Calculated properties

According to DFT-PBEsol, hexagonal pentatantalum trisilicide (P6₃/mcm) ((0001) plane strained biaxially by +2%, remaining dimensions unchanged) has a computed E_g of 0.00 eV. In the lab, unstrained Ta5Si3 (hexagonal, P63/mcm) shows a band gap of 0 eV (metallic, no gap).
According to DFT-PBEsol, Ruddlesden-Popper Sr₂ZrO₄ (uniaxial strain ∥ [001]: -1.6%) has a computed E_g of 3.08 eV.